Relaxed structures from a DFT study of interstitial Mo in InAl3As4 (P-43m)

They can include metastable forms and reference structures, such as a clean host or a free molecule. Learned potentials proposed many of the starting structures, and made any amorphous part.

A periodic cell (Al18As24In6Mo, charge +4), relaxed in r2SCAN with forces of up to 0.13 eV/Å left:
49
Lattice="-5.7807 -5.7807 5.7807 -5.7807 5.7807 5.7807 -5.7807 0 -11.5614" pbc="T T T"
As -7.275 -1.482 -10.02
Al -8.653 0.049 -8.684
As -7.283 1.518 -7.276
Al -8.754 -2.696 -5.894
In -5.754 0.045 -5.793
Al -8.712 2.902 -5.805
As -9.935 -4.269 -4.307
As -13.059 -1.477 -4.262
As -7.273 -1.506 -4.289
As -10.079 1.517 -4.278
Al -11.591 -2.898 -2.91
Al -8.672 0.048 -2.912
Al -2.871 0.051 -2.874
Al -11.572 2.9 -2.878
Al -5.784 2.901 -2.836
Al -5.778 -2.709 -2.696
As -9.936 -1.616 -1.62
As -7.235 -4.276 -1.475
As -7.321 1.512 -1.484
As -10.106 4.245 -1.462
As -4.204 -1.415 -1.423
As -13.106 1.512 -1.414
In -11.484 -0.236 -0.205
In -5.806 0.041 0.03
Al -8.715 2.891 0.017
Al -8.671 -2.892 0.059
As -10.077 -4.263 1.537
As -13.065 -1.486 1.496
As -7.329 -1.458 1.51
Mo -13.023 1.43 1.486
As -10.269 1.5 1.52
As -4.29 1.539 1.524
As -7.351 4.273 1.522
Al -5.818 -2.883 2.88
Al -8.745 -0.014 2.929
Al -5.835 2.887 2.891
Al -14.446 -0.111 3.027
As -4.363 -1.399 4.199
As -7.268 -4.245 4.316
As -10.069 -1.532 4.305
As -7.357 1.522 4.254
As -4.298 4.25 4.264
In -5.782 5.737 5.749
Al -8.66 -2.883 5.812
In -5.836 0.05 5.779
Al -8.663 2.888 5.818
In -11.513 -0.075 5.85
As -10.067 1.525 7.313
Al -8.717 -0.022 8.697

A periodic cell (Al18As24In6Mo, charge +4, atomic moments summing to 1.6 μB), relaxed in r2SCAN:
49
Lattice="-5.7807 -5.7807 5.7807 -5.7807 5.7807 5.7807 -5.7807 0 -11.5614" pbc="T T T"
As -7.26 1.453 -7.304
Al -8.665 -2.731 -5.792
In -5.766 0.003 -5.754
Al -8.662 2.733 -5.784
As -10.031 -4.303 -4.282
As -7.255 -1.497 -4.261
As -10.07 1.453 -4.269
Al -11.45 2.968 -2.967
Al -5.771 -2.887 -2.877
Al -8.623 0.012 -2.901
Al -2.923 -0.008 -2.89
Al -11.662 -2.806 -2.829
Al -5.658 2.811 -2.804
As -9.986 -1.556 -1.563
As -7.251 -4.262 -1.485
As -15.799 -1.491 -1.492
As -4.283 -1.493 -1.504
As -13.092 1.497 -1.504
As -7.284 1.529 -1.515
As -10.059 4.254 -1.453
Al -8.628 -2.895 0.018
Mo -14.447 0.006 -0.006
In -11.327 -0.007 -0.018
In -5.78 0.005 -0.005
In -0.236 -0.013 0.009
Al -8.634 2.886 0.016
As -10.039 -4.266 1.478
As -13.098 -1.492 1.487
As -7.276 -1.488 1.5
As -10.016 1.53 1.54
As -4.275 1.525 1.513
As -7.295 4.312 1.506
As -1.571 -1.561 1.556
Al -5.903 2.81 2.797
Al -5.796 -2.887 2.872
Al -8.639 -0.01 2.888
Al -2.932 0.008 2.897
Al -14.448 0.006 3.056
As -7.328 -4.25 4.241
As -10.044 -1.476 4.273
As -4.309 -1.497 4.253
As -7.303 1.517 4.297
In -5.791 0.008 5.742
Al -8.704 -2.893 5.768
In -11.562 -0.022 5.774
Al -8.714 2.883 5.76
As -7.28 -1.515 7.231
As -10.099 1.52 7.259
Al -8.676 0.017 8.501

A periodic cell (Al18As24In6Mo, charge +2, atomic moments summing to 1.6 μB), relaxed in r2SCAN with forces of up to 0.12 eV/Å left:
49
Lattice="-5.7807 -5.7807 5.7807 -5.7807 5.7807 5.7807 -5.7807 0 -11.5614" pbc="T T T"
As -7.291 -1.481 -10.012
As -7.303 1.527 -7.264
Al -8.808 -2.737 -5.873
In -5.785 0.036 -5.774
Al -8.714 2.918 -5.785
As -10.04 -4.258 -4.289
As -7.296 -1.514 -4.273
As -10.085 1.526 -4.261
As -13.08 -1.469 -4.248
Al -11.595 -2.884 -2.893
Al -8.677 0.043 -2.893
Al -2.887 0.052 -2.86
Al -11.586 2.905 -2.856
Al -5.741 -2.757 -2.717
As -9.978 -1.575 -1.586
As -7.261 -4.257 -1.455
As -7.322 1.53 -1.479
As -10.105 4.269 -1.457
As -4.241 -1.412 -1.415
As -13.113 1.53 -1.408
In -11.464 -0.176 -0.139
Al -8.684 -2.878 0.049
In -5.818 0.048 0.047
Al -8.718 2.906 0.03
As -10.087 -4.255 1.538
As -13.089 -1.47 1.518
As -7.337 -1.461 1.523
Mo -13.053 1.482 1.493
As -10.191 1.527 1.53
As -4.301 1.547 1.524
As -7.341 4.291 1.531
Al -11.575 -2.86 2.94
Al -5.835 -2.869 2.896
Al -8.742 0.013 2.928
Al -2.903 0.053 2.884
Al -5.829 2.9 2.902
Al -14.49 -0.055 3.007
As -4.366 -1.4 4.224
As -7.283 -4.245 4.324
As -10.067 -1.507 4.308
As -7.351 1.538 4.28
As -4.308 4.267 4.276
Al -8.681 -2.87 5.817
In -11.537 -0.041 5.837
In -5.845 0.055 5.795
Al -8.679 2.909 5.829
In -5.789 5.75 5.771
As -10.079 1.533 7.323
Al -8.715 0.001 8.714

A periodic cell (Al18As24In6Mo), relaxed in r2SCAN with forces of up to 0.11 eV/Å left:
49
Lattice="-5.7807 -5.7807 5.7807 -5.7807 5.7807 5.7807 -5.7807 0 -11.5614" pbc="T T T"
Al -8.665 0.006 -8.674
As -7.29 1.507 -7.276
Al -8.722 -2.85 -5.809
In -5.776 -0.01 -5.782
Al -8.675 2.906 -5.781
In -11.539 5.755 -5.787
As -10.073 -4.277 -4.267
As -7.291 -1.497 -4.27
As -10.067 1.513 -4.277
As -13.062 4.273 -4.27
Al -11.577 -2.903 -2.9
Al -8.657 0.021 -2.91
Al -2.879 0.007 -2.895
Al -11.57 2.881 -2.874
Al -5.744 -2.85 -2.846
As -9.996 -1.557 -1.571
As -7.274 -4.274 -1.489
As -4.252 -1.485 -1.486
As -13.098 1.514 -1.492
As -7.286 1.517 -1.506
As -10.066 4.256 -1.492
In -11.457 -0.11 -0.117
Al -8.66 -2.905 0.004
In -5.79 0.002 -0.005
Al -8.681 2.885 0.005
As -10.057 -4.275 1.506
As -13.078 -1.49 1.514
As -7.292 -1.503 1.502
Mo -13.031 1.461 1.468
As -10.069 1.513 1.516
As -4.277 1.5 1.5
As -7.288 4.271 1.502
Al -11.557 -2.874 2.887
Al -5.789 -2.897 2.881
Al -14.493 -0.026 2.938
Al -8.69 -0.005 2.89
Al -5.79 2.878 2.885
As -7.269 -4.286 4.282
As -10.041 -1.524 4.274
As -4.296 -1.485 4.256
As -7.297 1.5 4.276
As -4.277 4.257 4.262
Al -8.662 -2.903 5.782
In -11.545 -0.027 5.767
In -5.789 0.005 5.784
Al -8.664 2.885 5.792
As -7.291 -1.502 7.286
As -10.062 1.498 7.282
Al -8.682 -0.006 8.682

A periodic cell (Al18As24In6Mo, charge +6), relaxed in r2SCAN:
49
Lattice="-5.7807 -5.7807 5.7807 -5.7807 5.7807 5.7807 -5.7807 0 -11.5614" pbc="T T T"
As -7.251 1.454 -7.295
Al -8.66 -2.664 -5.775
Al -8.659 2.708 -5.772
In -5.755 0.029 -5.729
As -9.979 -4.343 -4.313
As -7.231 -1.484 -4.238
As -10.07 1.456 -4.247
Al -11.409 3.03 -3.003
Al -5.755 -2.88 -2.864
Al -8.603 0.031 -2.89
Al -2.919 -0.006 -2.877
Al -11.69 -2.76 -2.773
Al -5.587 2.78 -2.74
As -9.954 -1.561 -1.568
As -7.223 -4.245 -1.468
As -4.28 -1.482 -1.497
As -7.275 1.552 -1.512
As -15.773 -1.448 -1.434
As -13.112 1.449 -1.447
As -10.068 4.265 -1.432
Al -8.606 -2.886 0.038
Mo -14.433 0.024 0.002
In -11.248 -0.016 0.007
In -5.766 0.02 0.004
In -0.281 -0.009 0.008
Al -8.62 2.899 0.023
As -10.019 -4.252 1.486
As -7.257 -1.474 1.508
As -13.11 -1.444 1.454
As -4.264 1.553 1.527
As -7.297 4.331 1.511
As -1.582 -1.553 1.581
As -9.995 1.551 1.561
Al -5.945 2.785 2.76
Al -5.793 -2.877 2.878
Al -8.616 -0.003 2.898
Al -2.937 0.032 2.905
Al -14.41 -0.007 3.12
As -7.323 -4.229 4.238
As -10.018 -1.452 4.287
As -4.307 -1.487 4.25
As -7.295 1.534 4.315
In -5.779 0.028 5.742
Al -8.696 -2.88 5.774
In -11.543 -0.03 5.79
Al -8.71 2.898 5.762
As -7.253 -1.51 7.228
As -10.093 1.539 7.272
Al -8.685 -0.003 8.466

A periodic cell (Al18As24In6Mo, charge +1, atomic moments summing to 0.8 μB), relaxed in r2SCAN with forces of up to 0.12 eV/Å left:
49
Lattice="-5.7807 -5.7807 5.7807 -5.7807 5.7807 5.7807 -5.7807 0 -11.5614" pbc="T T T"
As -7.313 -1.497 -10.012
As -7.311 1.536 -7.263
Al -8.775 -2.757 -5.777
In -5.779 0.049 -5.777
Al -8.713 2.921 -5.767
As -10.086 -4.261 -4.268
As -7.295 -1.449 -4.264
As -10.105 1.536 -4.252
Al -11.601 -2.874 -2.894
Al -2.89 0.045 -2.862
Al -8.685 0.058 -2.891
Al -5.772 -2.757 -2.796
Al -14.491 0.012 -2.835
Al -11.603 2.906 -2.836
As -9.986 -1.564 -1.579
As -7.266 -4.259 -1.476
As -7.318 1.538 -1.476
As -10.094 4.283 -1.467
As -4.257 -1.44 -1.446
As -13.111 1.523 -1.399
In -11.461 -0.166 -0.114
Al -8.664 -2.88 0.028
In -5.811 0.037 0.028
Al -8.719 2.913 0.034
As -10.067 -4.246 1.531
As -13.084 -1.478 1.519
As -7.316 -1.472 1.523
Mo -13.049 1.485 1.486
As -10.161 1.523 1.521
As -4.3 1.535 1.523
As -7.327 4.291 1.531
Al -11.573 -2.859 2.924
Al -5.819 -2.871 2.908
Al -8.734 0.011 2.907
Al -2.91 0.04 2.901
Al -5.822 2.897 2.904
Al -14.504 -0.036 2.953
As -7.283 -4.254 4.323
As -10.064 -1.505 4.302
As -4.333 -1.439 4.263
As -7.343 1.526 4.282
As -4.31 4.271 4.285
Al -8.683 -2.873 5.814
In -11.555 -0.028 5.814
In -5.833 0.04 5.795
Al -8.691 2.9 5.82
In -5.797 5.748 5.797
As -7.314 -1.465 7.315
As -10.084 1.523 7.32

A periodic cell (Al18As24In6Mo, charge +3, atomic moments summing to 2.5 μB), relaxed in r2SCAN with forces of up to 0.16 eV/Å left:
49
Lattice="-5.7807 -5.7807 5.7807 -5.7807 5.7807 5.7807 -5.7807 0 -11.5614" pbc="T T T"
As -7.287 -1.491 -10.009
As -7.301 1.523 -7.254
Al -8.831 -2.746 -5.887
In -5.774 0.044 -5.775
Al -8.717 2.927 -5.788
As -10.031 -4.296 -4.282
As -13.065 -1.478 -4.258
As -7.284 -1.536 -4.281
As -10.075 1.519 -4.271
Al -11.599 -2.895 -2.895
Al -8.673 0.042 -2.905
Al -2.869 0.047 -2.874
Al -11.586 2.882 -2.875
Al -5.66 -2.746 -2.748
As -9.952 -1.603 -1.615
As -7.246 -4.293 -1.526
As -7.299 1.522 -1.509
As -4.211 -1.408 -1.41
As -13.116 1.506 -1.41
As -10.137 4.212 -1.422
In -11.403 -0.174 -0.18
Al -8.665 -2.899 0.023
In -5.8 0.05 0.035
Al -8.678 2.888 0.02
As -10.07 -4.257 1.523
As -7.313 -1.482 1.49
As -13.078 -1.418 1.515
Mo -13.039 1.471 1.475
As -10.155 1.501 1.522
As -4.287 1.538 1.517
As -7.323 4.291 1.512
Al -11.55 -2.853 2.929
Al -5.822 -2.885 2.879
Al -8.707 -0.026 2.923
Al -2.898 0.047 2.884
Al -5.818 2.887 2.884
Al -14.578 -0.11 3.034
As -4.369 -1.407 4.211
As -7.267 -4.254 4.313
As -10.039 -1.526 4.301
As -7.341 1.527 4.26
As -4.309 4.253 4.264
In -5.798 5.723 5.75
Al -8.662 -2.889 5.813
In -11.504 -0.057 5.819
In -5.84 0.052 5.782
Al -8.659 2.892 5.82
As -10.064 1.524 7.31
Al -8.725 -0.028 8.695

A periodic cell (Al18As24In6Mo, charge +5, atomic moments summing to 0.8 μB), relaxed in r2SCAN:
49
Lattice="-5.7807 -5.7807 5.7807 -5.7807 5.7807 5.7807 -5.7807 0 -11.5614" pbc="T T T"
As -7.307 -1.505 -10.018
As -7.381 1.482 -7.267
Al -8.693 -2.885 -5.968
In -5.636 0.174 -5.945
Al -8.724 2.896 -5.78
As -10.094 -4.285 -4.284
As -7.255 -1.501 -4.292
As -10.107 1.508 -4.314
Al -11.777 -2.88 -2.901
Mo -8.668 -2.888 -2.89
Al -2.864 -0.005 -2.868
Al -8.675 0.192 -2.888
Al -11.568 2.896 -2.926
Al -5.783 2.897 -2.856
As -13.054 1.486 -1.566
As -7.259 -4.29 -1.488
As -10.088 -1.508 -1.489
As -4.228 -1.481 -1.462
As -7.241 1.509 -1.465
As -10.085 4.211 -1.477
In -5.744 -0.006 0.017
Al -8.623 2.898 0.001
Al -8.656 -2.883 0.192
In -11.703 0.17 0.153
As -13.045 -1.565 1.477
As -7.237 -1.479 1.53
As -9.966 1.482 1.488
As -4.288 1.515 1.502
As -7.306 4.278 1.521
As -10.08 -4.296 1.568
Al -5.783 -2.911 2.89
Al -14.455 -0.183 2.891
Al -8.624 -0.006 2.922
Al -2.94 -0.004 2.857
Al -11.353 2.901 2.897
Al -5.787 2.868 2.887
As -10.033 -1.513 4.236
As -4.323 -1.481 4.247
As -7.3 -4.236 4.27
As -7.28 1.515 4.278
In -5.967 5.603 5.599
Al -8.702 -2.91 5.785
In -5.817 -0.004 5.753
Al -8.64 2.874 5.78
In -11.366 -0.175 5.956
As -7.334 -1.475 7.238
As -10.042 1.547 7.296
Al -8.7 -0.007 8.648
As -10.037 -1.512 10.033

A periodic cell (Al36As48In12Mo, charge +2, atomic moments summing to 1.6 μB), relaxed in r2SCAN:
97
Lattice="5.7807 11.5614 5.7807 5.7807 5.7807 -11.5614 -5.7807 11.5614 -5.7807" pbc="T T T"
Al 2.879 23.09 -14.436
Al 2.851 17.276 -14.34
As 1.473 15.785 -13.034
As 4.279 18.857 -13.044
Al 2.901 14.428 -11.547
In 0.007 17.342 -11.542
Al 2.871 20.265 -11.548
In 5.782 23.152 -11.549
As 4.315 10.028 -10.096
As 1.501 13.048 -10.054
As -1.497 15.809 -10.059
As 4.283 15.828 -10.064
As 1.517 18.853 -10.057
As 4.295 21.616 -10.065
Al 5.81 8.681 -8.659
Al 2.949 11.559 -8.732
Al 0.016 14.448 -8.655
Al 5.794 14.441 -8.676
Al 2.913 17.348 -8.685
Al 0.007 20.236 -8.67
Al 5.79 20.224 -8.676
Al 2.896 23.106 -8.679
Al 5.777 25.988 -8.698
As 1.631 9.926 -7.424
As 4.307 7.252 -7.32
As 7.275 10.063 -7.271
As 4.264 13.066 -7.3
As 1.522 15.835 -7.309
As 7.294 15.821 -7.3
As 4.278 18.851 -7.296
As 1.511 21.614 -7.291
As 7.297 21.609 -7.298
As 4.278 24.62 -7.307
As -1.501 13.058 -7.207
In 0.177 11.369 -5.97
Al -3.004 14.571 -5.898
Al 2.953 8.62 -5.783
In 5.772 11.588 -5.77
Al 2.869 14.446 -5.803
Al 8.682 14.443 -5.799
In 0.022 17.334 -5.821
In 5.773 17.313 -5.811
Al 2.889 20.227 -5.79
Al 8.674 20.213 -5.801
In 5.787 23.116 -5.804
Al 2.898 25.997 -5.798
As 1.505 7.298 -4.299
As -1.489 10.116 -4.306
As 4.274 10.056 -4.285
Mo -1.454 13.015 -4.32
As -4.227 13.069 -4.299
As 1.414 13.053 -4.291
As 7.31 13.066 -4.28
As -1.501 15.794 -4.3
As 4.268 15.808 -4.294
As 10.078 15.834 -4.296
As 1.506 18.83 -4.287
As 7.3 18.805 -4.312
As 4.283 21.62 -4.288
Al 5.772 20.173 -2.964
Al 2.912 5.794 -2.937
Al 0.021 8.685 -2.893
Al 2.871 11.537 -2.891
Al 5.786 14.434 -2.907
Al 2.917 17.344 -2.919
Al 8.675 17.312 -2.907
Al -0.008 20.209 -2.916
Al 2.891 23.095 -2.881
Al 0.052 14.527 -2.754
As 1.441 4.337 -1.6
As -1.514 7.303 -1.541
As 4.273 7.277 -1.521
As 1.521 10.034 -1.502
As 4.265 13.057 -1.534
As 7.289 15.819 -1.519
As 1.564 15.883 -1.462
As -1.507 18.83 -1.53
As 4.287 18.848 -1.522
As 1.501 21.594 -1.53
In -0.011 5.817 -0.013
Al 2.909 8.647 0.007
In 0.037 11.528 0.01
In 5.786 11.558 -0.016
Al 2.914 14.423 0.007
In 5.795 17.334 -0.023
Al 2.894 20.238 -0.037
In 0.01 23.104 -0.041
As 1.523 7.263 1.506
As 4.287 10.048 1.486
As 1.517 13.059 1.506
As 7.313 13.052 1.501
As 4.287 15.834 1.48
As 1.545 18.86 1.5
Al 5.766 14.419 2.842
Al 2.9 11.535 2.879
Al 2.901 17.32 2.877
As 4.282 13.06 4.256

A periodic cell (Al36As48In12Mo), relaxed in r2SCAN:
97
Lattice="5.7807 11.5614 5.7807 5.7807 5.7807 -11.5614 -5.7807 11.5614 -5.7807" pbc="T T T"
As 1.501 18.866 -15.808
Al 2.844 17.308 -14.401
As 4.248 18.875 -13.061
As 4.263 24.634 -13.073
As 1.484 15.812 -13.04
In 0 11.567 -11.566
Al -2.888 14.446 -11.556
Al 2.9 14.444 -11.553
Al 2.872 20.251 -11.565
In 5.773 23.142 -11.554
In 0 17.347 -11.548
As 4.291 10.048 -10.069
As 1.507 13.067 -10.053
As 4.282 15.846 -10.062
As 4.277 21.618 -10.059
As 7.292 13.067 -10.045
As -1.497 15.823 -10.049
As 1.511 18.858 -10.049
Al 5.794 8.686 -8.65
Al 2.921 11.568 -8.702
Al 5.784 14.458 -8.675
Al 2.896 17.344 -8.675
Al 0 20.227 -8.659
Al 5.784 20.233 -8.673
Al 2.89 23.112 -8.668
Al 5.779 26.003 -8.676
Al 8.654 11.546 -8.65
Al -2.879 11.552 -8.647
Al 0.006 14.441 -8.647
As 1.582 9.975 -7.359
As 4.279 7.277 -7.296
As 7.262 10.077 -7.26
As -1.516 13.082 -7.266
As 4.266 13.082 -7.296
As 1.512 15.84 -7.294
As 7.287 15.835 -7.284
As 4.271 18.856 -7.292
As 1.502 21.617 -7.28
As 7.288 21.619 -7.286
As 4.268 24.63 -7.293
In 0.125 11.446 -5.904
In 0.001 5.79 -5.782
Al 2.924 8.636 -5.76
Al -2.88 8.693 -5.779
In -5.756 11.567 -5.781
In 5.765 11.588 -5.765
Al 2.865 14.444 -5.783
Al -2.937 14.501 -5.804
Al 8.676 14.455 -5.776
In 0.003 17.323 -5.781
In 5.773 17.336 -5.791
Al 2.886 20.228 -5.777
Al 8.674 20.227 -5.785
As 1.509 7.288 -4.266
As -1.511 10.084 -4.268
As 4.278 10.056 -4.268
Mo -1.466 13.03 -4.317
As 1.485 13.08 -4.262
As 7.295 13.074 -4.264
As 4.271 15.826 -4.286
As 10.068 15.841 -4.28
As -1.522 15.85 -4.256
As 1.504 18.843 -4.272
As 7.295 18.829 -4.287
As 4.277 21.619 -4.281
Al 2.9 5.775 -2.894
Al 0.004 8.694 -2.895
Al 2.868 11.553 -2.895
Al 5.779 14.451 -2.889
Al 2.898 17.337 -2.896
Al 8.673 17.326 -2.889
Al -0.002 20.227 -2.891
Al 5.769 20.198 -2.925
Al 0.027 14.5 -2.842
As 1.48 4.292 -1.527
As -1.506 7.298 -1.521
As 4.27 7.282 -1.5
As 1.51 10.05 -1.499
As 4.266 13.065 -1.519
As 7.282 15.833 -1.497
As 1.524 15.859 -1.477
As 4.269 18.853 -1.511
As 1.505 21.611 -1.508
In -0.001 5.799 -0.001
Al 2.893 8.666 0.008
In -0.001 11.569 -0.023
In 5.78 11.568 -0.002
Al 2.898 14.442 0.007
As 4.282 10.055 1.501
As 1.506 13.063 1.508
As 7.3 13.057 1.514
As 4.282 15.835 1.5
As 1.522 18.855 1.506
Al 2.892 11.551 2.889
Al 5.777 14.439 2.88
Al 2.896 17.336 2.888
As 4.274 13.063 4.271

A periodic cell (Al36As48In12Mo, charge +1, atomic moments summing to 0.8 μB), relaxed in r2SCAN:
97
Lattice="5.7807 11.5614 5.7807 5.7807 5.7807 -11.5614 -5.7807 11.5614 -5.7807" pbc="T T T"
As 1.5 18.854 -15.835
Al 2.843 17.308 -14.397
As 1.496 15.799 -13.05
As 4.276 18.864 -13.061
Al 2.907 14.435 -11.553
In 0.016 17.34 -11.553
Al 2.88 20.257 -11.57
As 4.303 10.044 -10.091
As 1.505 13.062 -10.053
As -1.487 15.816 -10.06
As 4.29 15.835 -10.067
As 1.522 18.856 -10.062
As 4.293 21.614 -10.071
Al 5.795 8.687 -8.659
Al 8.656 11.548 -8.654
Al 2.945 11.572 -8.723
Al 5.791 14.448 -8.677
Al 2.915 17.351 -8.687
Al 0.01 20.237 -8.676
Al 5.794 20.228 -8.681
Al 2.898 23.108 -8.684
Al 5.784 25.993 -8.689
Al -2.879 11.545 -8.644
Al 0.009 14.444 -8.644
As 1.637 9.928 -7.415
As 4.296 7.255 -7.311
As 7.274 10.065 -7.278
As 4.264 13.079 -7.291
As 1.521 15.846 -7.314
As 7.294 15.825 -7.296
As 4.281 18.86 -7.296
As 1.514 21.617 -7.294
As 7.296 21.613 -7.293
As 4.277 24.622 -7.306
As -1.486 13.05 -7.205
In 0.18 11.365 -5.962
Al 2.953 8.62 -5.771
Al -2.88 8.686 -5.796
In 5.777 11.586 -5.779
Al 8.676 14.442 -5.79
Al -2.964 14.541 -5.793
Al 2.855 14.45 -5.793
In 0.036 17.349 -5.814
In 5.774 17.322 -5.808
Al 2.896 20.237 -5.785
Al 8.677 20.217 -5.796
In 5.788 23.124 -5.797
Al 2.903 25.998 -5.786
As 1.514 7.285 -4.286
As -1.476 10.11 -4.304
As 4.282 10.064 -4.285
Mo -1.443 13.014 -4.34
As 1.427 13.045 -4.298
As 7.298 13.067 -4.276
As 4.274 15.812 -4.295
As 10.073 15.826 -4.294
As -1.496 15.859 -4.281
As 1.522 18.843 -4.281
As 7.299 18.813 -4.305
As 4.287 21.626 -4.281
Al 5.774 20.18 -2.951
Al 2.914 5.78 -2.917
Al 0.018 8.684 -2.901
Al 2.862 11.541 -2.899
Al 5.788 14.445 -2.899
Al 2.917 17.34 -2.91
Al 8.678 17.313 -2.907
Al 0.004 20.219 -2.91
Al 0.023 14.538 -2.817
As 1.489 4.296 -1.557
As -1.503 7.295 -1.533
As 4.283 7.281 -1.521
As 1.518 10.032 -1.503
As 4.269 13.057 -1.538
As 7.295 15.825 -1.506
As 1.552 15.863 -1.483
As -1.506 18.847 -1.526
As 4.282 18.852 -1.517
As 1.506 21.6 -1.518
In 0.01 5.8 -0.017
Al 2.912 8.656 0.002
In 0.027 11.54 -0.011
In 5.79 11.563 -0.015
Al 2.912 14.429 -0.001
In 5.79 17.336 -0.015
In 0.003 17.363 -0.001
In 0.005 23.105 -0.027
As 1.519 7.279 1.504
As 4.291 10.053 1.49
As 1.515 13.058 1.498
As 7.312 13.053 1.51
As 4.29 15.828 1.489
As 1.537 18.853 1.499
Al 2.897 11.542 2.879
Al 5.781 14.429 2.865
Al 2.903 17.325 2.879
As 4.279 13.06 4.257

A periodic cell (Al36As48In12Mo, charge +3, atomic moments summing to 2.5 μB), relaxed in r2SCAN:
97
Lattice="5.7807 11.5614 5.7807 5.7807 5.7807 -11.5614 -5.7807 11.5614 -5.7807" pbc="T T T"
Al 2.747 17.21 -14.307
As 4.242 13.099 -13.09
As 4.256 24.619 -13.079
As 1.406 15.757 -12.969
In 5.739 11.617 -11.555
Al 2.856 20.267 -11.552
Al 2.887 14.424 -11.512
In -0.039 17.358 -11.501
In 5.755 23.178 -11.518
As 4.287 10.036 -10.085
As 4.275 15.84 -10.057
As 1.511 18.856 -10.051
As 4.28 21.609 -10.061
As 1.481 13.041 -10.031
As 7.285 13.055 -10.043
As -1.533 15.811 -10.034
As 7.277 18.846 -10.046
As 7.307 24.655 -10.032
Al 2.935 11.566 -8.707
Al 0.009 14.466 -8.651
Al 5.779 14.451 -8.656
Al 8.659 17.319 -8.666
Al 2.907 17.358 -8.674
Al 5.773 20.227 -8.66
Al 2.871 23.097 -8.674
Al 8.662 23.106 -8.667
Al 5.736 25.982 -8.68
Al 5.776 8.697 -8.639
Al 8.632 11.546 -8.637
As 1.617 9.927 -7.403
As 4.282 7.255 -7.307
As 7.257 10.068 -7.264
As 4.248 13.073 -7.277
As 1.511 15.846 -7.301
As 7.275 15.828 -7.281
As 10.038 18.848 -7.286
As 4.263 18.857 -7.278
As 1.494 21.613 -7.275
As 7.275 21.619 -7.283
As 4.246 24.609 -7.295
As -1.524 13.067 -7.201
In 0.178 11.386 -5.966
Al -3.035 14.586 -5.897
Al 2.94 8.627 -5.76
In 5.762 11.595 -5.754
Al 8.657 14.444 -5.785
Al 2.866 14.475 -5.792
In 5.757 17.323 -5.795
In 0.027 17.351 -5.812
Al 2.875 20.233 -5.774
Al 8.644 20.22 -5.785
In 5.763 23.12 -5.79
As 1.486 7.304 -4.285
As -1.513 10.148 -4.272
As 4.265 10.065 -4.272
Mo -1.473 13.023 -4.311
As -4.238 13.059 -4.266
As 1.412 13.064 -4.265
As 7.291 13.07 -4.263
As -1.507 15.79 -4.276
As 4.257 15.82 -4.27
As 10.054 15.836 -4.281
As 1.496 18.837 -4.265
As 7.277 18.816 -4.29
As 4.265 21.628 -4.268
Al 2.888 5.804 -2.912
Al 0.015 8.687 -2.868
Al 5.78 8.68 -2.879
Al 2.871 11.53 -2.86
Al 5.776 14.444 -2.888
Al 8.651 17.317 -2.896
Al 2.914 17.363 -2.897
Al -0.029 20.212 -2.908
Al 5.749 20.183 -2.944
Al 2.854 23.09 -2.877
Al 0.119 14.585 -2.747
As 1.406 4.351 -1.58
As 4.264 7.279 -1.507
As 1.514 10.03 -1.482
As -1.52 13.065 -1.547
As 4.256 13.065 -1.52
As 7.274 15.828 -1.498
As 4.273 18.869 -1.488
As 1.476 21.595 -1.517
As 1.574 15.921 -1.407
Al 2.905 8.649 0.027
In 0.03 11.533 0.012
In 5.773 11.559 -0.002
Al 2.913 14.421 0.033
Al 8.658 14.435 -0.006
In 5.777 17.337 -0.006
Al 2.86 20.249 -0.016
As 4.271 10.058 1.503
As 7.291 13.06 1.517
As 4.273 15.841 1.502
Al 5.743 14.419 2.86
In 5.758 11.534 5.745

A periodic cell (Al18As24In6Mo, charge +3, net moment 3 μB), relaxed in HSE06 with forces of up to 0.16 eV/Å left:
49
Lattice="-5.7807 -5.7807 5.7807 -5.7807 5.7807 5.7807 -5.7807 0 -11.5614" pbc="T T T"
As -7.28 -1.494 -10.012
As -7.3 1.528 -7.251
Al -8.842 -2.734 -5.9
In -5.789 0.037 -5.763
Al -8.705 2.934 -5.778
As -10.008 -4.29 -4.278
As -7.289 -1.559 -4.274
As -10.07 1.526 -4.267
As -13.067 -1.482 -4.25
Al -11.594 -2.904 -2.901
Al -8.664 0.041 -2.912
Al -2.863 0.054 -2.886
Al -11.596 2.87 -2.869
Al -5.646 -2.736 -2.736
As -9.932 -1.622 -1.631
As -7.25 -4.288 -1.549
As -7.3 1.53 -1.515
As -4.191 -1.397 -1.402
As -13.114 1.502 -1.386
As -10.151 4.199 -1.411
In -11.396 -0.179 -0.184
Al -8.655 -2.91 0.022
In -5.808 0.052 0.035
Al -8.683 2.876 0.025
As -10.076 -4.254 1.52
As -7.32 -1.481 1.494
As -13.075 -1.391 1.512
Mo -13.035 1.471 1.472
As -10.176 1.501 1.52
As -4.286 1.536 1.518
As -7.324 4.286 1.505
Al -5.83 -2.893 2.872
Al -11.558 -2.845 2.917
Al -8.72 -0.021 2.917
Al -2.889 0.05 2.88
Al -5.817 2.889 2.882
Al -14.588 -0.119 3.045
As -4.384 -1.395 4.196
As -7.269 -4.257 4.317
As -10.046 -1.526 4.299
As -7.341 1.524 4.252
As -4.301 4.25 4.267
Al -8.663 -2.887 5.814
In -11.516 -0.047 5.81
In -5.844 0.057 5.793
Al -8.652 2.883 5.825
In -5.785 5.731 5.759
As -10.064 1.516 7.311
Al -8.717 -0.023 8.703
